- NaHf4N5 [R-3m, No. 166]: r2SCAN density 11.00 g/cm³, energy above competing phases 22 meV/atom, cohesive energy 6.79 eV/atom, states at Fermi level 0.13 per eV per atom